Simulation summary

amorphous oxide with a metal composition of In:Ga:Zn = 5:1:6, Zn atom (bonded to 4 O; 3.18 Å from the defect) at interstitial H (charge -1; as H on metal; nearest metals Zn at 1.9 Å, In at 2.0 Å, In at 2.2 Å, Zn at 3.2 Å and Ga at 3.3 Å) by DFT (r2SCAN) (remark: not checked against measurements; a learned potential made the glass; usually not the lowest form at this charge; without the cell's charged background, about 0.2 eV higher per unit of positive charge; with the core hole its sign may differ) -> initial-state Zn 1s core-level binding energy shift relative to the Zn average in the defect-free film 0.25 eV, defect-induced initial-state shift in the Zn 1s binding energy of the same atom -0.10 eV
gas-phase reaction Li(NEt2) → Li(NHEt) + C2H4 by r²SCAN-D4//PBE0-D3(BJ) (remark: not checked against measurements) -> ΔH_rxn at 298 K 92.2 kJ mol⁻¹
Ce-substituted Pca2₁ HfO₂, 6.25% of cation sites, stress-free, one quasi-random Hf30Ce2O64 cell, uniform polarization reversal through the tetragonal structure by HSE06 on r²SCAN+rVV10 geometries (remark: not checked against measurements) -> ferroelectric switching energy barrier 67.4 meV per formula unit
tetragonal HfO₂ (P42/nmc) with Ce on 6.25% of cation sites in a layer-by-layer filling of adjacent cation planes normal to the polar phase's b axis, stress-free, Hf30Ce2O64 cell by r²SCAN+rVV10 (remark: not checked against measurements) -> calculated band gap (counting any defect levels) 2.8 eV